First-principles data

compound  space group  functional  m*h,b [mₑ]  mh at 21° to [100] [mₑ]
monoclinic ScSnF7  P21  r²SCAN  5.3  43